First-principles data

Al1 Cs2 Ga1 S4 in C2, +2.4% biaxial strain in the (001) plane, other dimensions held by DFT-PBEsol (remark: doubtful) -> hole mass (harmonic mean over directions) 2.590 m_e
ordered Mg<sub>0.375</sub>Zn<sub>0.625</sub>O in Imm2, +0.75% biaxial strain in the (010) plane by DFT (LDA) -> hole mass (harmonic mean over directions) 0.827 m_e
Al2 Ge1 O7 Si1 in Cm by mBJ (remark: doubtful) -> hole mass (harmonic mean over directions) 2.422 m_e
Pb2ZrTiO6 in Pmm2 by DFT-PBE (remark: doubtful) -> hole mass (harmonic mean over directions) 0.574 m_e
La1 O3 Sc1 in P3m1 by DFT-PBEsol -> hole mass (harmonic mean over directions) 1.991 m_e
Ga1 In1 O6 Sc2 in Cm, -1.2% biaxial strain in the (001) plane by DFT-PBEsol -> hole mass (harmonic mean over directions) 2.150 m_e, energy relative to the unstrained cell 2.703 meV/atom, mean in-plane stress, positive in tension -2.824 GPa
Ba2ZrPbO6 in P4/mmm by DFT-PBEsol (remark: doubtful) -> hole mass (harmonic mean over directions) 0.843 m_e
LuAl3O6 in R3 by DFT-PBE -> hole mass (harmonic mean over directions) 2.295 m_e